Computed values

Au2Ti (I4/mmm, tetragonal), Cd_Au, 1 of 18 replaced / r2SCAN meta-GGA / cell length a 3.439 Å / cell parameter along the c axis 8.620 Å / avg. dopant–NN distance (10 neighbors) 2.862 Å / volumetric strain based on volume per atom 0.730 %
CuAg6 (R-3m, rhombohedral), (11-20) surface plane, 4.3 Å thick film / HSE06 hybrid DFT (remark: doubtful) / electronic DOS in a window of about ±0.2 eV centered on the Fermi energy 0.335 states/eV per atom
FeCoPt5Ni3 (Cm) / PET-OMat-S (machine-learned potential) / incompressibility 175 GPa
Sc3SiTe2 (C2/m), (010) surface, 18.0 Å film / r²SCAN+SOC / electronic DOS in a window of about ±0.2 eV centered on the Fermi energy 0.441 states/eV per atom
AgNa3Fr4S4 (C2/m, monoclinic) / TASK (remark: doubtful) / directional harmonic mean hole mass ⟨1/m_h*⟩⁻¹ 1.545 m_e
Ga2SnBi2 (I4/mmm) / DFT (PBEsol) / electronic DOS in a window of about ±0.4 eV centered on the Fermi energy 0.531 states/eV per atom
ZnCd3MgTe5 (R3m, rhombohedral), (11-20) surface plane, 9.0 Å thick film / r2SCAN meta-GGA / ionization potential (IP) 5.65 eV
NiTiSi (P-62m, hexagonal), Ga_Si (next to 3 Ni and 6 Ti), 1 of 9 replaced / HSE06 hybrid DFT / electronic DOS in a window of about ±0.4 eV centered on the Fermi energy 0.395 states/eV per atom